r²SCAN+rVV10 predicts that V(NEtMe)4 adsorbed on bare Cu(111) (coverage 0.67 per nm², intact) has a shortest bond length between an H atom of the adsorbate and an Cu atom of the surface of 2.02 Å, a largest adsorption-induced change in C-H bond length of 0.026 Å and a largest adsorption-induced change in C-N bond length of -0.015 Å.